Calculated properties

| Compound | Space group | Case | Theory | Remark | Result |
|---|---|---|---|---|---|
| TaWSi4 | C2/m, monoclinic | Ge_{Si} center (next to 5 Si, 4 Ta and 1 W), 1 in 24 | r²SCAN+SOC | - | substitution energy 0.59 eV |
| Hf5RuRh4 | P4/mmm, tetragonal | (1 1 0) surface plane, 7.0 Å film | PBEsol | - | work function 4.22 eV |
| Ti3Ni3GeSi2 | P-62m, hexagonal | - | PBEsol | - | density of states within about 0.2 eV of the Fermi level 0.627 states/eV per atom; shear modulus (Hill average) 96.51 GPa; Young's modulus (Hill average) 246.1 GPa; elastic constant C11 287.2 GPa; elastic constant C12 120.8 GPa; elastic constant C13 135.2 GPa |
| BaMo6Te8 | R-3, rhombohedral | neutral Va_{Te} center (4-fold site), 30-atom cell, from the pure elements | r²SCAN | - | defect formation energy 2.82 eV |
| Mg2ZrNi9 | R-3m, rhombohedral | - | PBEsol+DMFT | - | largest lasting moment of a d shell in the paramagnet 0.145 μB; largest instantaneous moment of a d shell 1.005 μB |
| ordered W0.75Mo0.25Ru3 | Pmm2, orthorhombic | neutral Va_{Ru} center (site 2 of 8), 32-atom cell, from the pure elements | r²SCAN+SOC | doubtful: it includes the strain energy of another functional's geometry | defect formation energy 2.73 eV |
| Mg3Nb2O8 | C2/m | Cl substituting for O (next to 1 Nb), 1 in 16 | vdW-DF-cx | - | net spin moment of the cell 0.998 μB; largest spin moment on one atom 0.351 μB |
| BeH2 | I-42d | (110) surface, 8.3 Å film | HSE06 | - | electron affinity 3.13 eV |
| ZrTaNb4N6 | P3m1, trigonal | neutral Va_{Nb} center (site 3 of 4), 48-atom cell | HSE12s | - | density of states within about 0.4 eV of the Fermi level 0.220 states/eV per atom |
| Ta4GaC3 | P63/mmc, hexagonal | - | PBEsol | - | elastic constant C33 390.7 GPa; elastic constant C44 187.1 GPa; Poisson's ratio (Hill average) 0.241 |
| Fe3Ni | P2/m, monoclinic | Co_{Fe} center (8-fold site), 4.17% Co | r²SCAN | - | density of states within about 0.4 eV of the Fermi level 0.660 states/eV per atom; spin polarisation near the Fermi level -58.78 %; net spin moment of the cell 72.17 μB; largest spin moment on one atom 2.916 μB |
| Sc3NiC4 | Immm, orthorhombic | (1 0 0) surface plane, 3.4 Å film | HSE06 | - | work function 3.08 eV |